First-principles data

Task: estimate the ωB97M-V/SMD//B3LYP-D4 result for the fourth transition state in the aqueous cleavage of the Al-O bond of Al(OH)2(H2O)-OAl(OH)2(H2O) (a cluster model of Al2O3) by HO2⁻ (keeping its O-O bond) (3 further explicit waters, etchant at 1 mol/L, a path on which the metal first binds the new group; at this point: Al-O breaks).
Answer: Wiberg bond index (WBI) for the Al-O bond to the departing group 0.17, charge of the central Al in Knizia's intrinsic atomic orbital scheme 1.47 e and partial charge on the leaving oxygen from intrinsic atomic orbital analysis -0.89 e

Q: What does ωB97M-V/SMD//B3LYP-D4 give for the first transition state in the aqueous cleavage of the Al-O bond of Al(OH)2(H2O)-OSi(OH)3 (a cluster model of a silicate of Al) by acetic acid (3 further explicit waters, etchant at 1 mol/L, a path on which the metal first binds the new group; at this point: Al-O forms)?
A: The Wiberg bond index (WBI) for the Al-O bond to the departing group is 0.58, the charge of the central Al in Knizia's intrinsic atomic orbital scheme is 1.52 e, the partial charge on the leaving oxygen from intrinsic atomic orbital analysis is -1.07 e and the forming-bond Al–O Wiberg index is 0.12.

Q: What does ωB97M-V/SMD//B3LYP-D4 give for the first transition state in the aqueous cleavage of the Al-O bond of Al(OH)2(H2O)-OSi(OH)3 (a cluster model of a silicate of Al) by H2O2 (keeping its O-O bond) (3 further explicit waters, etchant at 1 mol/L, a path on which the metal first binds the new group; at this point: Al-O forms)?
A: The Wiberg bond index (WBI) for the Al-O bond to the departing group is 0.58, the charge of the central Al in Knizia's intrinsic atomic orbital scheme is 1.53 e, the partial charge on the leaving oxygen from intrinsic atomic orbital analysis is -1.06 e and the forming-bond Al–O Wiberg index is 0.11.

Task: estimate the ωB97M-V/SMD//B3LYP-D4 result for the second intermediate in the aqueous cleavage of the Al-O bond of Al(OH)2(H2O)-OSi(OH)3 (a cluster model of a silicate of Al) by HF2⁻ with NH4⁺ (3 further explicit waters, etchant at 1 mol/L, its parts already together, a path on which the metal first binds the new group; at this point: with the bond whole and a new group other than water on the metal).
Answer: Wiberg bond index (WBI) for the Al-O bond to the departing group 0.59, charge of the central Al in Knizia's intrinsic atomic orbital scheme 1.61 e and partial charge on the leaving oxygen from intrinsic atomic orbital analysis -1.07 e

Task: estimate the ωB97M-V/SMD//B3LYP-D4 result for the first intermediate in the aqueous cleavage of the Al-O bond of Al(OH)2(H2O)-OSi(OH)3 (a cluster model of a silicate of Al) by HF2⁻ with NH4⁺ (3 further explicit waters, etchant at 1 mol/L, its parts already together, a path on which the metal first binds the new group; at this point: with the bond whole and a new group other than water on the metal).
Answer: Wiberg bond index (WBI) for the Al-O bond to the departing group 0.57, charge of the central Al in Knizia's intrinsic atomic orbital scheme 1.60 e, partial charge on the leaving oxygen from intrinsic atomic orbital analysis -1.06 e and Wiberg bond order of the new Al–F bond 0.57

Task: estimate the ωB97M-V/SMD//B3LYP-D4 result for the first transition state in the aqueous cleavage of the Al-O bond of AlF2(H2O)-OAl(OH)2(H2O) (a cluster model of Al2O3) by F⁻ (3 further explicit waters, etchant at 1 mol/L, a path on which the metal first binds the new group; at this point: Al-F forms and H transfer).
Answer: Wiberg bond index (WBI) for the Al-O bond to the departing group 0.43, charge of the central Al in Knizia's intrinsic atomic orbital scheme 1.56 e, partial charge on the leaving oxygen from intrinsic atomic orbital analysis -0.92 e and forming-bond Al–F Wiberg index 0.17